First-principles data

With PET-OMat-S (machine-learned potential), we obtain for HfPSe (Immm) an arithmetic mean of the Voigt and Reuss shear moduli of 62.81 GPa, a Young's modulus (Voigt–Reuss–Hill average) of 157.1 GPa, a ν_H of 0.250, a v_L (polycrystal) of 4.747 km/s, an aggregate shear-wave velocity V_S of 2.740 km/s and a Debye temperature Θ_D from the average sound velocity of 338.9 K.

Calculations on SrPtGa6 (P4/mmm, no. 123) with MACE-MPA-0 (machine-learned potential) yield an arithmetic mean of the Voigt and Reuss shear moduli of 28.57 GPa, a Young's modulus (Voigt–Reuss–Hill average) of 74.41 GPa, an elastic constant C11 of 99.90 GPa, an elastic constant C12 of 34.96 GPa, an elastic constant C13 of 48.02 GPa and an elastic constant C33 of 104.9 GPa.

Calculations on Hf4CoSe8 (C2/m, no. 12) with PET-OMat-S (machine-learned potential) yield an arithmetic mean of the Voigt and Reuss shear moduli of 31.74 GPa, a Young's modulus (Voigt–Reuss–Hill average) of 77.90 GPa, a ν_H of 0.227, a v_L (polycrystal) of 3.370 km/s, an aggregate shear-wave velocity V_S of 2.002 km/s and a Debye temperature Θ_D from the average sound velocity of 233.2 K.

With MACE-MPA-0 (machine-learned potential), we obtain for Hg2Mg3Se3Te2 (Cm) an arithmetic mean of the Voigt and Reuss shear moduli of 14.31 GPa, a Young's modulus (Voigt–Reuss–Hill average) of 38.03 GPa, a ν_H of 0.329, a v_L (polycrystal) of 3.311 km/s, an aggregate shear-wave velocity V_S of 1.671 km/s and a Debye temperature Θ_D from the average sound velocity of 177.0 K.

Calculations on Cu2CdGeSe2Te2 (P1, no. 1) (P1 chemical order, 50% hetero-pairs) with PET-MAD-S 1.6 (machine-learned potential) yield an arithmetic mean of the Voigt and Reuss shear moduli of 16.25 GPa, a Young's modulus (Voigt–Reuss–Hill average) of 44.13 GPa, a largest normal-mode wavenumber at the simulation cell's Brillouin-zone center of 234.6 cm⁻¹, a ΔE relative to the C2 configuration of 66.04 meV/atom, a ν_H of 0.357 and a v_L (polycrystal) of 3.564 km/s.

Calculations on VW3C2N2 (P3m1, no. 156) with PET-OMat-S (machine-learned potential) yield an arithmetic mean of the Voigt and Reuss shear moduli of 229.6 GPa, a Young's modulus (Voigt–Reuss–Hill average) of 566.3 GPa, an elastic constant C11 of 629.2 GPa, an elastic constant C12 of 205.1 GPa, an elastic constant C13 of 187.6 GPa and an elastic constant C33 of 777.3 GPa.

Calculations on CrCo4Ga3 (Pmmm) with MACE-MPA-0 (machine-learned potential) yield an arithmetic mean of the Voigt and Reuss shear moduli of 71.08 GPa, a Young's modulus (Voigt–Reuss–Hill average) of 187.9 GPa, a ν_H of 0.322, a v_L (polycrystal) of 5.610 km/s, an aggregate shear-wave velocity V_S of 2.876 km/s and a Debye temperature Θ_D from the average sound velocity of 418.9 K.

With MACE-MPA-0 (machine-learned potential), we obtain for Al2NiCu2 (I4/mmm, no. 139) an arithmetic mean of the Voigt and Reuss shear moduli of 52.79 GPa, a Young's modulus (Voigt–Reuss–Hill average) of 141.3 GPa, an elastic constant C11 of 166.4 GPa, an elastic constant C12 of 139.6 GPa, an elastic constant C13 of 130.6 GPa and an elastic constant C33 of 178.2 GPa.

Calculations on NbV3O8 (P2/m, no. 10) with PET-OMat-S (machine-learned potential) yield an arithmetic mean of the Voigt and Reuss shear moduli of 93.13 GPa, a Young's modulus (Voigt–Reuss–Hill average) of 240.1 GPa, a ν_H of 0.289, a v_L (polycrystal) of 8.185 km/s, an aggregate shear-wave velocity V_S of 4.459 km/s and a Debye temperature Θ_D from the average sound velocity of 665.0 K.

Calculations on Fe3Co3Pd2 (P4mm, no. 99) with MACE-MPA-0 (machine-learned potential) yield an arithmetic mean of the Voigt and Reuss shear moduli of 66.77 GPa, a Young's modulus (Voigt–Reuss–Hill average) of 176.8 GPa, an elastic constant C11 of 236.5 GPa, an elastic constant C12 of 113.1 GPa, an elastic constant C13 of 151.9 GPa and an elastic constant C33 of 200.3 GPa.

Calculations on strontium hexafluoroplumbate (R-3, no. 148) with r2SCAN yield an arithmetic mean of the Voigt and Reuss shear moduli of 23.29 GPa, a Young's modulus (Voigt–Reuss–Hill average) of 60.71 GPa, an elastic constant C11 of 90.10 GPa, an elastic constant C12 of 35.22 GPa and an elastic constant C13 of 20.67 GPa.

With PET-OMAD-S (machine-learned potential), we obtain for Ba2Au3Se2Te2 (I4/mmm, no. 139) an arithmetic mean of the Voigt and Reuss shear moduli of 11.15 GPa, a Young's modulus (Voigt–Reuss–Hill average) of 30.06 GPa, an elastic constant C11 of 108.1 GPa, an elastic constant C12 of 32.89 GPa, an elastic constant C13 of 3.16 GPa and an elastic constant C33 of 43.08 GPa.

Calculations on CaPbTe2 (P4/mmm) with vdW-DF-cx (remark: doubtful: the differences between the cells may be largely numerical noise or rounding) yield an arithmetic mean of the Voigt and Reuss shear moduli of 27.24 GPa, a Young's modulus (Voigt–Reuss–Hill average) of 68.73 GPa, an elastic constant C11 of 82.51 GPa, an elastic constant C12 of 52.28 GPa, an elastic constant C13 of 11.57 GPa and an elastic constant C33 of 116.7 GPa.

Calculations on Hg2Cd3S3Te2 (R3m, no. 160) with r2SCAN yield an arithmetic mean of the Voigt and Reuss shear moduli of 14.24 GPa, a Young's modulus (Voigt–Reuss–Hill average) of 38.95 GPa, an elastic constant C11 of 72.87 GPa, an elastic constant C12 of 38.47 GPa, an elastic constant C13 of 34.72 GPa and an elastic constant C33 of 81.31 GPa.

With PBEsol, we obtain for Y3ScGa4O12 (Pm, no. 6) (in the Y3ScAl4O12 lattice) an arithmetic mean of the Voigt and Reuss shear moduli of 103.0 GPa, a Young's modulus (Voigt–Reuss–Hill average) of 273.9 GPa, a ν_H of 0.330, a v_L (polycrystal) of 7.870 km/s and an aggregate shear-wave velocity V_S of 3.969 km/s.

With PET-OMat-S (machine-learned potential), we obtain for A15 V3Pd (Pm-3n) an arithmetic mean of the Voigt and Reuss shear moduli of 71.09 GPa, a Young's modulus (Voigt–Reuss–Hill average) of 189.0 GPa, an elastic constant C11 of 333.8 GPa, an elastic constant C12 of 109.7 GPa, an elastic constant C44 of 51.98 GPa and a ν_H of 0.329.

Calculations on TaVW6 (Cmmm) with PBEsol yield an arithmetic mean of the Voigt and Reuss shear moduli of 131.5 GPa, a Young's modulus (Voigt–Reuss–Hill average) of 343.2 GPa, a ν_H of 0.305, a v_L (polycrystal) of 5.128 km/s, an aggregate shear-wave velocity V_S of 2.716 km/s and a Debye temperature Θ_D from the average sound velocity of 362.1 K.

With PET-OMat-S (machine-learned potential), we obtain for rosiaite-type nickel antimonate (P-31m, no. 162) an arithmetic mean of the Voigt and Reuss shear moduli of 61.25 GPa, a Young's modulus (Voigt–Reuss–Hill average) of 157.9 GPa, an elastic constant C11 of 275.3 GPa, an elastic constant C12 of 131.8 GPa, an elastic constant C13 of 59.61 GPa and an elastic constant C33 of 151.6 GPa.

With PET-OMat-S (machine-learned potential), we obtain for WCo4Ga3 (P4/mmm, no. 123) an arithmetic mean of the Voigt and Reuss shear moduli of 88.72 GPa, a Young's modulus (Voigt–Reuss–Hill average) of 231.2 GPa, an elastic constant C11 of 304.1 GPa, an elastic constant C12 of 132.2 GPa, an elastic constant C13 of 162.6 GPa and an elastic constant C33 of 239.1 GPa.

With PET-OMAD-S (machine-learned potential), we obtain for Cu7Ag (Fm-3m, no. 225) (in the Pd7Ag lattice) an arithmetic mean of the Voigt and Reuss shear moduli of 19.06 GPa, a Young's modulus (Voigt–Reuss–Hill average) of 50.52 GPa, an elastic constant C11 of 62.15 GPa, an elastic constant C12 of 41.30 GPa, an elastic constant C44 of 28.52 GPa and a ν_H of 0.326.

Calculations on HgCdSeTe (Fmm2, no. 42) with Stillinger-Weber (force field) yield an arithmetic mean of the Voigt and Reuss shear moduli of 20.08 GPa, a Young's modulus (Voigt–Reuss–Hill average) of 52.74 GPa, a largest normal-mode wavenumber at the simulation cell's Brillouin-zone center of 232.1 cm⁻¹, a ΔE relative to the P-4m2 configuration of -1.967 meV/atom, a ν_H of 0.313 and a v_L (polycrystal) of 3.246 km/s.

Calculations on Rh3Ni5 (Cmmm, no. 65) with MACE-MPA-0 (machine-learned potential) yield an arithmetic mean of the Voigt and Reuss shear moduli of 94.64 GPa, a Young's modulus (Voigt–Reuss–Hill average) of 247.6 GPa, a ν_H of 0.308, a v_L (polycrystal) of 5.803 km/s, an aggregate shear-wave velocity V_S of 3.057 km/s and a Debye temperature Θ_D from the average sound velocity of 440.3 K.

Calculations on MnFe5Ni6 (Cmmm) with SevenNet-0 (machine-learned potential) yield an arithmetic mean of the Voigt and Reuss shear moduli of 49.20 GPa, a Young's modulus (Voigt–Reuss–Hill average) of 130.0 GPa, a ν_H of 0.321, a v_L (polycrystal) of 4.709 km/s, an aggregate shear-wave velocity V_S of 2.417 km/s and a Debye temperature Θ_D from the average sound velocity of 359.4 K.

With SevenNet-0 (machine-learned potential), we obtain for Li2Al2SiS6 (Cc, no. 9) an arithmetic mean of the Voigt and Reuss shear moduli of 15.53 GPa, a Young's modulus (Voigt–Reuss–Hill average) of 39.01 GPa, a ν_H of 0.256, a v_L (polycrystal) of 4.825 km/s, an aggregate shear-wave velocity V_S of 2.763 km/s and a Debye temperature Θ_D from the average sound velocity of 329.2 K.